DFT results

A two-dimensional crystal of cadmium iodide (CdI₂) (isotropic in-plane strain of +4%) was studied in HSEsol, where its IP equals 7.3 eV.

Within HSE, a two-dimensional crystal of TiSSe (at the lattice parameters of ZrSSe) is found to have an IP of 6.2 eV.

A two-dimensional crystal of GeBiSbTe₄ was studied in LDA (remark: doubtful), where its IP equals 5.4 eV.

Within LDA, a two-dimensional crystal of SnSb₂Te₄ (uniaxial strain ε_yy = +6%, y in-plane and ⊥ shortest lattice vector) is found to have an IP of 5.1 eV.